Simulation summary

Compound & Space group & Case & Functional & Result \\
\hline
Sc4Zr2Al2ON & No. 139 & - & PBEsol & volume 17 Å³ per atom \\
RbK2LaBr6 & R3 & - & PBEsol & bulk modulus 12 GPa \\
SrV2O6 & C2/m & at 2 GPa & r2SCAN & lattice constant a 9.162 Å; lattice constant b 3.621 Å; lattice constant c 7.322 Å; density 4.144 g/cm³; mean distance to the nearest neighbour 1.800 Å; shortest distance from O to its first shell of neighbours 1.662 Å \\
FeNiZn2 & No. 123 & - & PBEsol & elastic constant C12 72.29 GPa; elastic constant C13 140.3 GPa; elastic constant C33 197.9 GPa; elastic constant C44 113.9 GPa; largest spin moment on one atom 2.338 μB; Poisson's ratio (Hill average) 0.311 \\